Computed values

Formula  Space group  Theory  Calculated VBM–CBM gap [eV]
tetragonal barium peroxide  -  HSE06 hybrid DFT  3.8
trigonal Mg₂ZrPd₃  P3̄m1  r2SCAN meta-GGA  0.0
hexagonal Zr₅InSn₃  P6₃/mcm  r2SCAN meta-GGA  0.0
monoclinic NaCO₂Br  C2/m  HSE06 hybrid DFT  5.3
rhombohedral Rb₃Ac₃ZrO₈  R3̄m  HSE06 hybrid DFT  4.0
tetragonal MgFePt₂  P4/mmm  HSE06 hybrid DFT  0.0
cubic AgCu₃Pd₄O₁₂  Im3̄  HSE06 hybrid DFT  0.0
orthorhombic BaCaSn  Pnma  HSE06 hybrid DFT  0.6